DFT results

formula; symmetry; functional; remark; excess enthalpy over a mechanical mixture of Fddd BaAu2P4 and Fddd BaCu2P4 [meV atom⁻¹]
Ba2CuAu3P8; C2, No. 5; r²SCAN-L; doubtful: it includes the strain energy of another functional's geometry; 1.171